Relaxed structures from a DFT study of As on Si's site at the C core of the Lomer edge dislocation in SiC (F-43m)

They can include metastable forms and reference structures, such as a clean host or a free molecule. Learned potentials proposed many of the starting structures, and made any amorphous part.

The defect in the dipole's cell (AsC280Si279, net moment 1 μB), relaxed in r2SCAN:
560
Lattice="15.3561 -15.482 -1.5404 15.3562 15.482 1.5401 0 0 12.3218" pbc="T T T"
Si 15.315 -13.82 0
C 13.916 -12.653 0
C 16.967 -12.726 0
Si 15.747 -9.398 0
Si 18.826 -9.446 0
Si 12.737 -9.318 0
Si 9.728 -9.205 0
C 20.431 -8.356 0
C 14.276 -8.265 0
C 17.313 -8.307 0
C 8.187 -8.194 0
C 11.27 -8.207 0
Si 6.649 -5.16 0
Si 9.726 -5.16 0
Si 12.735 -5.071 0
Si 15.731 -4.99 0
Si 18.813 -4.956 -0.001
Si 21.939 -4.905 -0.002
Si 25.144 -4.905 -0.002
C 8.187 -4.176 0
C 5.178 -4.058 0
C 11.197 -4.058 0
C 14.165 -3.906 0
C 17.215 -3.861 0
C 20.336 -3.795 0
C 26.751 -3.793 0
C 23.542 -3.713 -0.035
Si 7.039 -1.038 0
Si 9.339 -1.038 0
Si 4.178 -0.677 0
Si 12.2 -0.677 0
Si 1.126 -0.583 0
Si 15.251 -0.584 -0.001
Si 18.35 -0.517 -0.003
Si 28.737 -0.515 -0.003
Si 21.53 -0.343 -0.025
Si 25.554 -0.341 -0.025
C 15.066 -14.906 1.541
Si 14.074 -11.563 1.541
Si 17.123 -11.633 1.541
C 18.758 -10.563 1.541
C 15.663 -10.49 1.541
C 12.677 -10.374 1.541
Si 8.187 -7.181 1.541
Si 11.272 -7.185 1.541
Si 14.287 -7.195 1.541
Si 17.322 -7.195 1.541
Si 20.427 -7.211 1.541
Si 23.543 -7.214 1.541
C 6.64 -6.175 1.541
C 9.734 -6.176 1.54
C 12.778 -6.118 1.54
C 15.787 -6.083 1.541
C 18.865 -6.078 1.541
C 21.985 -6.041 1.541
Si 8.188 -3.173 1.54
Si 5.251 -3.016 1.541
Si 11.126 -3.015 1.54
Si 14.041 -2.821 1.54
Si 17.09 -2.76 1.541
Si 20.219 -2.682 1.54
Si 26.866 -2.683 1.54
As 23.541 -2.51 1.542
C 6.772 -2.048 1.541
C 9.604 -2.048 1.54
C 3.929 -1.758 1.541
C 12.447 -1.758 1.54
C 15.466 -1.671 1.54
C 18.557 -1.612 1.541
C 28.532 -1.61 1.541
C 21.706 -1.448 1.539
C 25.382 -1.447 1.54
Si 6.235 1.435 1.541
Si 10.143 1.434 1.54
Si 3.048 1.597 1.541
Si 13.328 1.597 1.54
Si 16.415 1.662 1.54
Si 19.433 1.763 1.54
Si 27.651 1.763 1.541
Si 22.252 2.089 1.541
Si 24.832 2.09 1.54
C 8.186 2.408 1.54
C 4.779 2.654 1.541
C 11.597 2.655 1.54
C 14.764 2.757 1.54
C 17.814 2.829 1.54
C 20.7 3.048 1.541
C 26.386 3.049 1.54
C 23.543 3.323 1.541
Si 6.621 5.94 1.54
Si 9.753 5.94 1.54
Si 12.904 6.035 1.54
Si 15.983 6.083 1.54
Si 18.992 6.163 1.54
Si 22.001 6.277 1.541
C 8.187 7.109 1.54
C 11.299 7.126 1.54
C 14.417 7.176 1.54
C 17.453 7.218 1.54
C 20.459 7.275 1.54
Si 18.996 10.411 1.54
Si 12.917 10.526 1.539
Si 16.001 10.491 1.54
C 14.516 11.622 1.541
C 17.566 11.576 1.54
Si 15.315 -13.82 3.082
C 13.916 -12.652 3.081
C 16.968 -12.726 3.081
Si 15.747 -9.398 3.081
Si 18.826 -9.446 3.081
Si 12.737 -9.318 3.081
Si 9.728 -9.205 3.081
C 20.431 -8.356 3.081
C 14.276 -8.265 3.081
C 17.313 -8.307 3.081
C 8.187 -8.194 3.081
C 11.27 -8.207 3.081
Si 6.649 -5.16 3.081
Si 9.726 -5.16 3.081
Si 12.735 -5.071 3.081
Si 15.731 -4.99 3.081
Si 18.814 -4.956 3.083
Si 21.94 -4.906 3.084
Si 25.144 -4.905 3.084
C 8.187 -4.176 3.081
C 5.178 -4.058 3.081
C 11.197 -4.058 3.081
C 14.165 -3.906 3.081
C 17.215 -3.861 3.081
C 20.336 -3.794 3.081
C 26.751 -3.793 3.081
C 23.543 -3.715 3.117
Si 7.039 -1.038 3.081
Si 9.339 -1.038 3.081
Si 4.178 -0.677 3.081
Si 12.2 -0.677 3.081
Si 1.126 -0.583 3.082
Si 15.251 -0.584 3.081
Si 18.35 -0.517 3.084
Si 28.737 -0.515 3.084
Si 21.531 -0.343 3.106
Si 25.554 -0.341 3.106
C 5.896 0.377 3.081
C 10.48 0.376 3.08
C 2.797 0.514 3.081
C 13.579 0.515 3.08
C 16.666 0.575 3.08
C 19.757 0.674 3.082
C 27.33 0.675 3.083
C 22.724 1.07 3.082
C 24.361 1.071 3.082
Si 8.188 3.576 3.081
Si 4.907 3.76 3.081
Si 11.469 3.76 3.08
Si 14.608 3.849 3.08
Si 17.655 3.918 3.081
Si 20.606 4.101 3.081
Si 26.478 4.103 3.081
Si 23.542 4.291 3.081
C 6.595 4.781 3.081
C 9.778 4.781 3.08
C 12.971 4.92 3.08
C 16.066 4.992 3.08
C 19.052 5.108 3.081
C 22.012 5.27 3.081
C 25.073 5.27 3.081
Si 11.302 8.271 3.081
Si 14.408 8.286 3.08
Si 17.444 8.286 3.081
Si 20.458 8.296 3.081
C 9.745 9.442 3.081
C 12.865 9.405 3.081
C 15.943 9.4 3.081
C 18.953 9.365 3.081
Si 14.642 12.722 3.081
Si 17.692 12.66 3.081
C 16.267 13.812 3.081
C 15.066 -14.906 4.621
Si 14.074 -11.563 4.622
Si 17.123 -11.632 4.622
C 18.759 -10.563 4.622
C 15.664 -10.49 4.621
C 12.677 -10.374 4.621
Si 8.187 -7.181 4.621
Si 11.273 -7.185 4.621
Si 14.287 -7.195 4.621
Si 17.323 -7.194 4.622
Si 20.43 -7.208 4.623
Si 23.543 -7.212 4.621
C 6.64 -6.175 4.621
C 9.734 -6.176 4.621
C 12.778 -6.118 4.621
C 15.788 -6.083 4.621
C 18.866 -6.078 4.622
C 21.987 -6.039 4.624
Si 8.188 -3.173 4.621
Si 5.251 -3.016 4.621
Si 11.126 -3.015 4.621
Si 14.042 -2.821 4.621
Si 17.095 -2.758 4.622
Si 20.25 -2.665 4.625
Si 26.835 -2.666 4.625
Si 23.541 -2.517 4.648
C 6.771 -2.048 4.621
C 9.604 -2.048 4.621
C 3.929 -1.758 4.621
C 12.447 -1.758 4.621
C 15.467 -1.671 4.621
C 18.562 -1.613 4.621
C 28.527 -1.612 4.621
C 21.772 -1.48 4.622
C 25.315 -1.478 4.622
Si 6.235 1.435 4.621
Si 10.143 1.434 4.621
Si 3.048 1.597 4.622
Si 13.328 1.597 4.621
Si 16.415 1.662 4.622
Si 19.433 1.763 4.625
Si 27.652 1.763 4.625
Si 22.253 2.09 4.625
Si 24.832 2.091 4.625
C 8.186 2.408 4.621
C 4.779 2.654 4.621
C 11.597 2.655 4.62
C 14.763 2.757 4.62
C 17.814 2.83 4.621
C 20.699 3.049 4.621
C 26.386 3.049 4.621
C 23.543 3.325 4.621
Si 6.621 5.94 4.621
Si 9.753 5.94 4.621
Si 12.904 6.035 4.621
Si 15.983 6.083 4.621
Si 18.992 6.163 4.621
Si 22.001 6.276 4.621
C 8.187 7.109 4.621
C 11.299 7.126 4.621
C 14.417 7.177 4.621
C 17.453 7.218 4.621
C 20.459 7.275 4.621
Si 18.996 10.411 4.621
Si 12.917 10.526 4.623
Si 16.001 10.491 4.621
C 14.517 11.622 4.621
C 17.566 11.576 4.621
Si 15.315 -13.82 6.161
C 13.916 -12.652 6.161
C 16.968 -12.726 6.161
Si 15.748 -9.397 6.162
Si 18.827 -9.445 6.162
Si 12.738 -9.318 6.161
Si 9.728 -9.205 6.161
C 20.432 -8.355 6.162
C 14.277 -8.265 6.161
C 17.314 -8.306 6.162
C 8.187 -8.194 6.161
C 11.27 -8.207 6.161
Si 6.649 -5.16 6.161
Si 9.726 -5.16 6.161
Si 12.736 -5.07 6.161
Si 15.733 -4.989 6.162
Si 18.82 -4.951 6.162
Si 21.962 -4.884 6.164
Si 25.122 -4.884 6.164
C 8.187 -4.176 6.161
C 5.178 -4.058 6.161
C 11.197 -4.058 6.161
C 14.166 -3.906 6.161
C 17.217 -3.861 6.161
C 20.34 -3.792 6.161
C 26.747 -3.791 6.161
C 23.543 -3.694 6.162
Si 7.039 -1.038 6.161
Si 9.339 -1.038 6.161
Si 4.178 -0.677 6.162
Si 12.2 -0.677 6.161
Si 1.126 -0.583 6.162
Si 15.251 -0.583 6.161
Si 18.353 -0.517 6.163
Si 28.734 -0.515 6.163
Si 21.546 -0.363 6.166
Si 25.538 -0.361 6.166
C 5.896 0.377 6.161
C 10.48 0.377 6.161
C 2.798 0.515 6.162
C 13.579 0.515 6.16
C 16.666 0.576 6.161
C 19.76 0.673 6.161
C 27.327 0.674 6.162
C 22.724 1.069 6.162
C 24.362 1.07 6.162
Si 8.188 3.576 6.161
Si 4.907 3.76 6.162
Si 11.468 3.76 6.161
Si 14.607 3.849 6.161
Si 17.655 3.918 6.161
Si 20.606 4.102 6.162
Si 26.478 4.103 6.162
Si 23.542 4.291 6.162
C 6.595 4.781 6.162
C 9.778 4.781 6.161
C 12.971 4.92 6.161
C 16.066 4.993 6.161
C 19.052 5.108 6.161
C 22.012 5.271 6.161
C 25.073 5.271 6.161
Si 11.3 8.273 6.163
Si 14.407 8.287 6.162
Si 17.443 8.286 6.161
Si 20.458 8.296 6.161
C 9.743 9.444 6.164
C 12.864 9.405 6.162
C 15.943 9.4 6.161
C 18.952 9.365 6.161
Si 14.637 12.723 6.162
Si 17.691 12.661 6.162
C 16.266 13.812 6.161
C 15.066 -14.906 7.702
Si 14.074 -11.563 7.701
Si 17.123 -11.632 7.702
C 18.759 -10.562 7.702
C 15.664 -10.49 7.702
C 12.677 -10.374 7.701
Si 8.187 -7.181 7.702
Si 11.273 -7.185 7.701
Si 14.287 -7.195 7.702
Si 17.325 -7.193 7.702
Si 20.433 -7.204 7.702
Si 23.543 -7.208 7.702
C 6.64 -6.175 7.702
C 9.734 -6.176 7.701
C 12.778 -6.118 7.701
C 15.788 -6.083 7.702
C 18.867 -6.077 7.702
C 21.988 -6.037 7.702
Si 8.188 -3.173 7.701
Si 5.251 -3.016 7.702
Si 11.126 -3.015 7.701
Si 14.042 -2.821 7.701
Si 17.096 -2.757 7.702
Si 20.252 -2.664 7.702
Si 26.833 -2.665 7.701
Si 23.541 -2.531 7.702
C 6.771 -2.048 7.701
C 9.604 -2.048 7.701
C 3.929 -1.758 7.702
C 12.447 -1.758 7.701
C 15.467 -1.671 7.701
C 18.562 -1.613 7.701
C 28.527 -1.612 7.702
C 21.773 -1.481 7.701
C 25.315 -1.48 7.702
Si 6.235 1.435 7.702
Si 10.143 1.434 7.701
Si 3.048 1.597 7.702
Si 13.328 1.597 7.701
Si 16.415 1.662 7.701
Si 19.434 1.761 7.701
Si 27.65 1.761 7.702
Si 22.252 2.088 7.702
Si 24.832 2.089 7.701
C 8.186 2.408 7.701
C 4.779 2.654 7.702
C 11.596 2.655 7.701
C 14.763 2.757 7.701
C 17.814 2.83 7.701
C 20.699 3.049 7.702
C 26.386 3.049 7.701
C 23.543 3.324 7.702
Si 6.622 5.942 7.702
Si 9.753 5.941 7.701
Si 12.903 6.036 7.701
Si 15.982 6.084 7.701
Si 18.991 6.163 7.701
Si 22.001 6.277 7.702
C 8.187 7.109 7.702
C 11.299 7.127 7.702
C 14.416 7.177 7.701
C 17.453 7.218 7.701
C 20.459 7.276 7.702
Si 18.996 10.411 7.702
Si 12.911 10.531 7.702
Si 15.999 10.492 7.702
C 14.515 11.622 7.702
C 17.566 11.576 7.702
Si 15.315 -13.82 9.241
C 13.916 -12.652 9.241
C 16.968 -12.726 9.242
Si 15.747 -9.397 9.242
Si 18.827 -9.445 9.242
Si 12.738 -9.318 9.242
Si 9.728 -9.205 9.242
C 20.432 -8.355 9.241
C 14.277 -8.265 9.242
C 17.313 -8.306 9.242
C 8.187 -8.194 9.242
C 11.27 -8.207 9.242
Si 6.649 -5.16 9.242
Si 9.726 -5.16 9.242
Si 12.736 -5.07 9.242
Si 15.733 -4.989 9.241
Si 18.82 -4.951 9.241
Si 21.962 -4.884 9.24
Si 25.122 -4.884 9.239
C 8.187 -4.176 9.242
C 5.177 -4.058 9.242
C 11.197 -4.058 9.242
C 14.166 -3.906 9.242
C 17.216 -3.861 9.242
C 20.34 -3.792 9.242
C 26.747 -3.791 9.242
C 23.543 -3.694 9.241
Si 7.039 -1.038 9.242
Si 9.339 -1.038 9.241
Si 4.178 -0.677 9.242
Si 12.2 -0.677 9.241
Si 1.126 -0.583 9.242
Si 15.251 -0.583 9.241
Si 18.353 -0.517 9.24
Si 28.734 -0.515 9.24
Si 21.546 -0.363 9.237
Si 25.538 -0.361 9.237
C 5.896 0.377 9.242
C 10.48 0.377 9.241
C 2.798 0.514 9.242
C 13.578 0.515 9.241
C 16.666 0.576 9.241
C 19.76 0.674 9.241
C 27.327 0.674 9.242
C 22.724 1.069 9.241
C 24.361 1.07 9.241
Si 8.188 3.576 9.242
Si 4.907 3.76 9.242
Si 11.468 3.76 9.241
Si 14.607 3.849 9.241
Si 17.655 3.918 9.24
Si 20.606 4.102 9.241
Si 26.478 4.103 9.241
Si 23.542 4.291 9.241
C 6.596 4.782 9.242
C 9.778 4.782 9.241
C 12.971 4.921 9.241
C 16.066 4.993 9.241
C 19.052 5.108 9.242
C 22.012 5.271 9.242
C 25.073 5.271 9.242
Si 11.296 8.277 9.242
Si 14.406 8.288 9.241
Si 17.443 8.286 9.242
Si 20.458 8.296 9.242
C 9.742 9.446 9.242
C 12.863 9.407 9.242
C 15.942 9.4 9.242
C 18.952 9.365 9.242
Si 14.636 12.724 9.242
Si 17.691 12.661 9.242
C 16.266 13.812 9.242
C 15.066 -14.907 10.782
Si 14.074 -11.563 10.782
Si 17.123 -11.633 10.782
C 18.759 -10.563 10.782
C 15.664 -10.49 10.782
C 12.677 -10.374 10.782
Si 8.187 -7.181 10.782
Si 11.272 -7.185 10.782
Si 14.287 -7.195 10.782
Si 17.323 -7.194 10.781
Si 20.43 -7.208 10.781
Si 23.543 -7.212 10.782
C 6.64 -6.175 10.782
C 9.734 -6.176 10.782
C 12.778 -6.118 10.782
C 15.788 -6.083 10.782
C 18.866 -6.078 10.781
C 21.987 -6.039 10.78
Si 8.188 -3.173 10.782
Si 5.251 -3.016 10.782
Si 11.126 -3.015 10.782
Si 14.042 -2.821 10.782
Si 17.095 -2.758 10.781
Si 20.25 -2.665 10.779
Si 26.835 -2.666 10.778
Si 23.54 -2.516 10.756
C 6.771 -2.048 10.782
C 9.604 -2.048 10.782
C 3.929 -1.758 10.782
C 12.447 -1.758 10.782
C 15.467 -1.671 10.782
C 18.562 -1.613 10.782
C 28.527 -1.612 10.782
C 21.772 -1.479 10.781
C 25.315 -1.478 10.781
Si 6.235 1.435 10.782
Si 10.143 1.434 10.782
Si 3.048 1.597 10.782
Si 13.328 1.597 10.781
Si 16.415 1.662 10.781
Si 19.432 1.763 10.777
Si 27.652 1.764 10.778
Si 22.253 2.09 10.778
Si 24.831 2.091 10.778
C 8.186 2.408 10.782
C 4.779 2.654 10.782
C 11.597 2.655 10.781
C 14.763 2.757 10.781
C 17.814 2.83 10.781
C 20.699 3.049 10.782
C 26.386 3.049 10.781
C 23.543 3.325 10.782
Si 6.622 5.942 10.782
Si 9.753 5.941 10.782
Si 12.903 6.036 10.781
Si 15.982 6.084 10.781
Si 18.992 6.163 10.782
Si 22.001 6.277 10.782
C 8.187 7.109 10.782
C 11.298 7.128 10.781
C 14.416 7.177 10.781
C 17.453 7.218 10.782
C 20.459 7.275 10.782
Si 18.996 10.411 10.782
Si 12.911 10.531 10.781
Si 15.999 10.492 10.782
C 14.515 11.622 10.782
C 17.566 11.576 10.782
C 5.896 0.377 12.322
C 10.48 0.376 12.322
C 2.797 0.514 12.322
C 13.579 0.515 12.321
C 16.666 0.575 12.321
C 19.757 0.675 12.32
C 27.33 0.675 12.32
C 22.724 1.07 12.321
C 24.361 1.071 12.321
Si 8.188 3.576 12.322
Si 4.907 3.76 12.322
Si 11.469 3.76 12.321
Si 14.608 3.849 12.321
Si 17.655 3.918 12.321
Si 20.606 4.101 12.322
Si 26.478 4.103 12.322
Si 23.542 4.291 12.322
C 6.595 4.781 12.322
C 9.778 4.781 12.322
C 12.971 4.92 12.321
C 16.066 4.992 12.321
C 19.052 5.108 12.322
C 22.012 5.27 12.322
C 25.073 5.27 12.322
Si 11.3 8.274 12.321
Si 14.407 8.287 12.321
Si 17.443 8.286 12.322
Si 20.458 8.296 12.322
C 9.743 9.444 12.32
C 12.864 9.405 12.321
C 15.943 9.4 12.322
C 18.952 9.365 12.322
Si 14.637 12.723 12.321
Si 17.691 12.661 12.322
C 16.266 13.812 12.322
